First-principles data

[GGA-PBE] Sc₂YN₃(110) (space group #139), 4.6 Å thick film: IP = 2.66 eV
[HSE06@PBE] LiOH (space group P4/nmm), sheet, 2 layers: IP = 6.42 eV
[LDA] monoclinic GeAs, isolated sheet, 2-layer: IP = 5.07 eV
[WC] diamond cubic Si(111) (space group #227), hydrogen-terminated film, 15.7 Å thick: IP = 4.73 eV